{"compound": "monoclinic cobalt metagermanate", "system": "(001) surface plane, film 4.9 angstroms in thickness", "method": "r2SCAN+rVV10", "remark": "doubtful: it includes the strain energy of another functional's geometry", "specific surface energy [J m-2]": 1.31}
{"compound": "MgMnP", "space_group": "P4/nmm, No. 129", "system": "(100) surface plane, film 5.6 angstroms in thickness", "method": "HSE06", "remark": "doubtful: it includes the strain energy of another functional's geometry", "specific surface energy [J m-2]": 0.79}
{"compound": "Ag₃Au₂Mg₂", "space_group": "C2/m, No. 12", "system": "(100) surface plane, film 8.8 angstroms in thickness", "method": "LDA", "remark": "doubtful: it includes the strain energy of another functional's geometry", "specific surface energy [J m-2]": 1.52}
{"compound": "CoIr₅", "space_group": "P6̄2m, No. 189", "system": "(101̄0) surface plane, film 8.1 angstroms in thickness", "method": "PBEsol", "remark": "not the ground state", "specific surface energy [J m-2]": 3.32}
{"compound": "Au₂MgY", "space_group": "P4/mmm, No. 123", "system": "(110) surface plane, film 7.2 angstroms in thickness", "method": "PET-OMat-S (machine-learned potential)", "specific surface energy [J m-2]": 0.74}
{"compound": "PbTe₂", "space_group": "Pnnm, No. 58", "system": "(001) surface plane, film 7.1 angstroms in thickness", "method": "rev-vdW-DF2", "specific surface energy [J m-2]": 0.36}
{"compound": "Al₃Co₄Fe", "space_group": "P4/mmm, No. 123", "system": "(110) surface plane, film 4.0 angstroms in thickness", "method": "PBEsol+SOC", "specific surface energy [J m-2]": 2.45}
{"compound": "Al₂GaRhSc₃Sn₂", "space_group": "Amm2, No. 38", "system": "(010) surface plane, film 12.0 angstroms in thickness", "method": "HSE06", "remark": "doubtful: it includes the strain energy of another functional's geometry", "specific surface energy [J m-2]": 1.09}